Simulation summary

When SnGeSeTe (No. 160) is calculated with PBEsol (remark: without LO-TO splitting), the top zone-centre optical mode is 164 1/cm.
When MgLaGa2Al (I-4m2) is calculated with HSE06, the D(E) averaged from about 0.4 eV below to about 0.4 eV above E_F is 0.362 states/eV per atom.
We ran r2SCAN+rVV10 on WSn₃Se₈ (No. 164) (remark: doubtful: the cell and its end members may not have kept one structure) and found that its formation energy referenced to the P3̄m1 phases of SnSe₂ and WSe₂ is 48.77 meV atom⁻¹.
When In₄Rh (No. 123) is calculated with PBEsol, the formation energy from the elements is -0.16 eV per atom.